First-principles data

With HSE06 on r2SCAN geometries, we obtain for a Zn atom (bonded to 4 O; 3.36 Å from the defect) at an O vacancy (charge +2; the missing O was bonded to 1 In and 2 Ga; nearest metals In at 2.1 Å, Ga at 2.6 Å, Ga at 2.6 Å, In at 3.3 Å and Zn at 3.4 Å) in InGaZnO4 in a low-density amorphous state at 5.53 g/cm³ (remark: such values missed their lab check; a learned potential made the glass) a quadrupole coupling C_Q of ⁶⁷Zn of 21.4 MHz.